When Co on Zr's site in monoclinic ZrO2 (P21/c) (charge -2, spin 3/2, about C1 symmetry, nucleus: Zr with 7 O at 1.97 to 2.34 Å, 3.85 Å from the atom with the most spin) is calculated with HSE06 hybrid DFT (remark: hardly checked against measurements for such a metal; the isotropic part is numerically unsure by about 3 MHz; the isotropic part lacks core polarization), the principal ⁹¹Zr hyperfine value (smallest in size) is -1.68 MHz, the principal ⁹¹Zr hyperfine value (middle in size) is -1.84 MHz and the principal ⁹¹Zr hyperfine value (largest in size) is -2.50 MHz. When the Zr–Hf complex (Zr_Si–Hf_Si) in alpha-quartz O2Si (P3221) (charge -1, spin 1/2, about C1 symmetry, nucleus: Zr with 4 O at 1.97 to 2.00 Å, part of the defect and with the most spin) is calculated with HSE06 hybrid DFT (remark: hardly checked against measurements for such a metal; a lower, rearranged state exists; much of the isotropic part may be the PAW potential's error; the isotropic part is numerically unsure by about 3 MHz; the orbital term is left out, and may be large; the isotropic part lacks core polarization), the principal ⁹¹Zr hyperfine value (smallest in size) is -201 MHz, the principal ⁹¹Zr hyperfine value (middle in size) is -211 MHz and the principal ⁹¹Zr hyperfine value (largest in size) is -243 MHz. When La on Zr's site next to interstitial H in ZrSiO4 (I41/amd) (charge +2, spin 1, about C1 symmetry, nucleus: Zr with 8 O at 2.05 to 2.31 Å, 8.31 Å from the atom with the most spin) is calculated with HSE06 hybrid DFT (remark: the defect's images may have set the spin's place; the isotropic part is numerically unsure by about 3 MHz; the isotropic part lacks core polarization), the principal ⁹¹Zr hyperfine value (smallest in size) is 4.82 MHz, the principal ⁹¹Zr hyperfine value (middle in size) is 5.29 MHz and the principal ⁹¹Zr hyperfine value (largest in size) is 5.71 MHz. When the O–Zr complex (O_i–Zr_Hf) in baddeleyite-type HfO2 (charge -1, spin 1/2, about C1 symmetry, nucleus: Zr with 8 O at 2.06 to 2.38 Å, part of the defect, 2.35 Å from the atom with the most spin) is calculated with HSE06 hybrid DFT (remark: this charge is never the stable one; the isotropic part is numerically unsure by about 3 MHz; the isotropic part lacks core polarization), the principal ⁹¹Zr hyperfine value (smallest in size) is 3.29 MHz, the principal ⁹¹Zr hyperfine value (middle in size) is 4.42 MHz and the principal ⁹¹Zr hyperfine value (largest in size) is 4.76 MHz.